Calculated properties

| Compound | Space group | Case | Method | Remark | Photon energy of vertical emission on hole capture at charge 0, if radiative [eV] | Vertical photoionisation energy for hole release from charge state +1 [eV] |
|---|---|---|---|---|---|---|
| monoclinic HfO2 | P21/c | Re on Hf's site, net spin 2 μB at charge +1 and 3 μB at charge 0 | hybrid DFT (HSE06) | a lower electronic state was found; the host also self-traps holes; such energies were too low in their lab check | 1.52 | 4.64 |